{"compound": "Mn3AlC", "space_group": "Pm-3m", "method": "r2SCAN meta-GGA", "modulus of rigidity (G) [GPa]": 78, "Young's modulus E [GPa]": 192}
{"compound": "WO3", "space_group": "P6mm", "method": "GW (G0W0@r2SCAN)", "calculated VBM–CBM gap [eV]": 3.73, "observed": "WO3 (P21/c): band gap = 2.7 eV (indirect)"}
{"compound": "Mn2Co4SbAs", "space_group": "P4/mmm", "method": "r2SCAN meta-GGA", "formation enthalpy [eV per atom]": -0.17}
{"compound": "Rb3CaY3Te7", "space_group": "R3m", "method": "HSE06 hybrid DFT", "calculated VBM–CBM gap [eV]": 1.18}
{"compound": "(H3O)Fe2O(AsF6)3F2", "space_group": "C2/m", "method": "r2SCAN+U+rVV10", "mean atomic volume [A^3/atom]": 13.3}
{"compound": "NbMn3Ir5", "space_group": "R3", "method": "r2SCAN meta-GGA", "density ρ [g/cm^3]": 15.57, "E_compound − E_competing phases [meV per atom]": 219, "atomization energy per atom [eV per atom]": 6.08, "Fermi-level density of states [per eV per atom]": 0.79}
{"compound": "CoMoN2", "space_group": "P63/mmc", "method": "DFT (PBEsol)", "density ρ [g/cm^3]": 8.63, "E_compound − E_competing phases [meV per atom]": 68, "Fermi-level density of states [per eV per atom]": 0.53}
{"compound": "Cu3IrO5", "space_group": "P21/c", "method": "r2SCAN meta-GGA", "maximum local moment m_max [μ_B]": 0.57, "magnetic polarization J [T]": 0.00, "energy by which FM order is favored over the best competing order [meV per magnetic atom]": -42}
{"compound": "Mn5CrO6", "space_group": "P4_2/mmc", "method": "r2SCAN+U", "maximum local moment m_max [μ_B]": 3.97, "magnetic polarization J [T]": 0.00, "energy by which FM order is favored over the best competing order [meV per magnetic atom]": -202}
{"compound": "CuCd2O3", "space_group": "C2/c", "method": "r2SCAN+U", "K0 [GPa]": 147}
{"compound": "Si6B7P7H36", "space_group": "C2", "method": "r2SCAN meta-GGA", "total magnetic moment per atom [μB per atom]": 0.00}
{"compound": "Ba2MnTaO6", "space_group": "P4_2/mmc", "method": "r2SCAN meta-GGA", "maximum local moment m_max [μ_B]": 3.44, "magnetic polarization J [T]": 0.35, "magnitude of the spin polarization at the Fermi level [%]": 100, "energy by which FM order is favored over the best competing order [meV per magnetic atom]": 28}
{"compound": "SrAuGaSe3", "space_group": "P4cc", "method": "r2SCAN meta-GGA", "total magnetic moment per atom [μB per atom]": 0.00}
{"compound": "BaOs2O6", "space_group": "P-31m", "system": "transition: Néel", "method": "r2SCAN linear response, Monte Carlo", "antiferromagnetic ordering temperature T_N from linear-response exchange parameters [K]": 396}
{"compound": "NaCuIn2Te4", "space_group": "I-4", "method": "HSE06 hybrid DFT", "calculated smallest valence-to-conduction band separation at the same k-point [eV]": 1.32, "calculated band-gap energy (incl. SOC) [eV]": 1.07}
{"compound": "ReMn", "space_group": "Pmc2_1", "method": "r2SCAN meta-GGA", "modulus of rigidity (G) [GPa]": 74, "Young's modulus E [GPa]": 198}
{"compound": "Sr2MgAlN3", "space_group": "P2_1/c", "method": "PET-MAD, harmonic, on a structure that the potential relaxed and DFT didn't", "wavenumber of the lowest-lying q = 0 optical phonon computed with an ML potential (negative for an unstable mode) [1/cm]": 73, "MLIP highest zone-center phonon frequency without the non-analytical correction [1/cm]": 732, "lowest vibrational wavenumber among modes that double the unit cell (machine-learned force field, negative when imaginary) [1/cm]": 53, "most negative phonon frequency (MLIP, 0 if no imaginary modes) [1/cm]": 0, "maximum phonon frequency (machine-learning potential) [1/cm]": 773, "⟨ωph⟩ (ML potential) [1/cm]": 335}
{"compound": "MnFe3B2", "space_group": "Pmmn", "method": "r2SCAN meta-GGA", "maximum local moment m_max [μ_B]": 2.80, "magnetic polarization J [T]": 1.96, "magnitude of the spin polarization at the Fermi level [%]": 2, "energy by which FM order is favored over the best competing order [meV per magnetic atom]": 21}
{"compound": "Co2TiS4", "space_group": "P-3m1", "method": "r2SCAN meta-GGA", "total magnetic moment per atom [μB per atom]": 0.00}
{"compound": "Y2MgMoO6", "space_group": "Pmmn", "method": "r2SCAN+U", "density ρ [g/cm^3]": 4.96, "E_compound − E_competing phases [meV per atom]": 100}
{"compound": "Ag2HfO3", "space_group": "P63cm", "method": "r2SCAN meta-GGA", "formation enthalpy [eV per atom]": -1.94}
{"compound": "Sm2PdGeRu2O12", "space_group": "P312", "method": "r2SCAN+rVV10", "spin-spiral stabilization energy relative to the most stable collinear configuration [meV per magnetic atom]": 1.4, "spin rotation per unit length along the spiral propagation direction [° per nm]": 493, "spin-spiral period [Å]": 7, "deviation from collinearity of the nearest mutually rotated spins in the spin spiral [deg]": 72}
{"compound": "RbTiCdAs2", "space_group": "Cmmm", "method": "r2SCAN meta-GGA", "maximum local moment m_max [μ_B]": 0.58, "magnetic polarization J [T]": 0.00, "energy by which FM order is favored over the best competing order [meV per magnetic atom]": -26}
{"compound": "Ba3V2O7", "space_group": "I4/mmm", "method": "r2SCAN meta-GGA", "remark": "the magnetic order is undecided", "maximum local moment m_max [μ_B]": 0.83, "magnetic polarization J [T]": 0.14, "magnitude of the spin polarization at the Fermi level [%]": 100, "energy by which FM order is favored over the best competing order [meV per magnetic atom]": 0.0}
{"compound": "ZnIrCl5", "space_group": "C2/c", "system": "spin-unpolarized", "method": "r2SCAN+U+rVV10", "formation enthalpy [eV per atom]": -0.91}
{"compound": "Ge2Te", "space_group": "P-3m1", "method": "r2SCAN+rVV10", "density ρ [g/cm^3]": 5.51, "E_compound − E_competing phases [meV per atom]": 126, "atomization energy per atom [eV per atom]": 3.46, "Fermi-level density of states [per eV per atom]": 0.40}
{"compound": "Ba2Sr3(BO3)3Cl", "space_group": "C222_1", "method": "G0W0 with spin-orbit coupling", "calculated VBM–CBM gap [eV]": 6.58}
{"compound": "RuIrSe4", "space_group": "P2/m", "method": "r2SCAN+rVV10", "total magnetic moment per atom [μB per atom]": 0.00}
{"compound": "CuMnTeO6", "space_group": "Pna21", "method": "r2SCAN+U", "modulus of rigidity (G) [GPa]": 76, "Young's modulus E [GPa]": 202}
{"compound": "NdRu2O5", "space_group": "Pnma", "method": "HSE06 hybrid DFT", "remark": "4f levels left out", "calculated smallest valence-to-conduction band separation at the same k-point [eV]": 1.18}
{"compound": "Li3O", "space_group": "Fd-3m", "method": "r2SCAN meta-GGA", "mean atomic volume [A^3/atom]": 14.7}
{"compound": "ZrB4", "space_group": "P4/mbm", "method": "r2SCAN meta-GGA", "formation enthalpy [eV per atom]": -0.41}